Simulation summary

TaPd6Au5 in Cmmm | r2SCAN | spectral extent of optical hyperbolicity 0.00 eV | interband ε$_2$ averaged over 800–2500 nm 42
monoclinic ScHfAu$_6$ in C2/m | r2SCAN | spectral extent of optical hyperbolicity 0.00 eV | interband ε$_2$ averaged over 800–2500 nm 35
trigonal Hf$_3$Mo$_2$Pt in P$\bar{3}$m1 | r2SCAN | spectral extent of optical hyperbolicity 0.00 eV | interband ε$_2$ averaged over 800–2500 nm 45
tetragonal Ti$_4$PdSi in P4/mcc | r2SCAN | spectral extent of optical hyperbolicity 0.00 eV | interband ε$_2$ averaged over 800–2500 nm 45
Mg2Cu3Al in P63/mmc | r2SCAN | spectral extent of optical hyperbolicity 0.00 eV | interband ε$_2$ averaged over 800–2500 nm 50
B11 ZrAg in P4/nmm | r2SCAN | spectral extent of optical hyperbolicity 0.00 eV | interband ε$_2$ averaged over 800–2500 nm 35
rhombohedral Mg$_2$Al$_3$ in R$\bar{3}$m | r2SCAN | spectral extent of optical hyperbolicity 0.00 eV | interband ε$_2$ averaged over 800–2500 nm 82
CaSc2GaO in P4/mmm | r2SCAN | spectral extent of optical hyperbolicity 0.04 eV | interband ε$_2$ averaged over 800–2500 nm 12
tetragonal CaPd$_2$Zn$_4$ in P4$_2$/mnm | r2SCAN | spectral extent of optical hyperbolicity 0.00 eV | interband ε$_2$ averaged over 800–2500 nm 19
orthorhombic TiPt$_2$Zn$_2$ in Cmmm | r2SCAN | spectral extent of optical hyperbolicity 0.00 eV | interband ε$_2$ averaged over 800–2500 nm 30
orthorhombic Sr$_2$Cu$_2$In in Cmmm | r2SCAN | spectral extent of optical hyperbolicity 0.00 eV | interband ε$_2$ averaged over 800–2500 nm 24
As4Te3 in R-3m | r²SCAN+rVV10 | spectral extent of optical hyperbolicity 0.00 eV | interband ε$_2$ averaged over 800–2500 nm 73
SrRhPtGe2 in P4/nmm | r2SCAN | spectral extent of optical hyperbolicity 0.00 eV | interband ε$_2$ averaged over 800–2500 nm 36
hexagonal Sc$_4$ZnSnN$_2$ in P$\bar{6}$m2 | r2SCAN | spectral extent of optical hyperbolicity 0.00 eV | interband ε$_2$ averaged over 800–2500 nm 33
rhombohedral Ti$_4$CN$_3$ in R$\bar{3}$m | r2SCAN | spectral extent of optical hyperbolicity 0.00 eV | interband ε$_2$ averaged over 800–2500 nm 16
tetragonal Ba$_2$AuZn$_3$Ga$_4$ in P$\bar{4}$m2 | r2SCAN | spectral extent of optical hyperbolicity 0.00 eV | interband ε$_2$ averaged over 800–2500 nm 29
orthorhombic SrAg$_2$Au in Cmcm | r2SCAN | spectral extent of optical hyperbolicity 0.00 eV | interband ε$_2$ averaged over 800–2500 nm 36
orthorhombic SrNi$_3$B in Imma | r2SCAN | spectral extent of optical hyperbolicity 0.00 eV | interband ε$_2$ averaged over 800–2500 nm 34
rhombohedral Y$_8$ZnTe$_4$Se$_3$ in R$\bar{3}$m | r²SCAN+rVV10 | spectral extent of optical hyperbolicity 0.00 eV | interband ε$_2$ averaged over 800–2500 nm 20
Ca2In3Sn4 in C2/m | r2SCAN | spectral extent of optical hyperbolicity 0.00 eV | interband ε$_2$ averaged over 800–2500 nm 55
Sc6PtSe2 in P-62m | r2SCAN | spectral extent of optical hyperbolicity 0.00 eV | interband ε$_2$ averaged over 800–2500 nm 32
tetragonal Zr$_2$PdZn in P4/mmm | r2SCAN | spectral extent of optical hyperbolicity 0.00 eV | interband ε$_2$ averaged over 800–2500 nm 44
Ca5PdIn4 in P4/mmm | r2SCAN | spectral extent of optical hyperbolicity 0.00 eV | interband ε$_2$ averaged over 800–2500 nm 17
trigonal SrMgZn$_2$Al$_2$ in P$\bar{3}$m1 | r2SCAN | spectral extent of optical hyperbolicity 0.00 eV | interband ε$_2$ averaged over 800–2500 nm 23